1. InGeSbO6 (P42nm): r²SCAN formation energy -1.71 eV per atom
2. triclinic CKN6O2 (P-1, No. 2): r²SCAN hole mass (at 6° from [101]) 1.6 m_e, hole mass (at 29° from a) 3.9 m_e